Crystal; Symmetry; Functional; Interband ε_2 averaged over 800–2500 nm
Sc₂Ir₃Si₄; Cmce; r2SCAN; 32
Mo₄Al₃; I4/mmm; r2SCAN; 27